Simulation summary

formula  space group  case  theory  result
F6 Sn1 Zr1  P2/c  -  r²SCAN+rVV10  total magnetic moment per atom 0.00 Bohr magnetons per atom
TaVNi  Amm2  -  r2SCAN meta-GGA  E<sub>f</sub> -0.22 eV/atom
GeV4S8  F-43m  -  r2SCAN meta-GGA  stabilization energy of the best altermagnetic state over the best non-altermagnetic state -9.8 meV per magnetic atom
L12 Mn<sub>3</sub>Ge  Pm-3m  (221)-oriented surface  r2SCAN meta-GGA  E<sub>surf</sub> 1.49 J/m2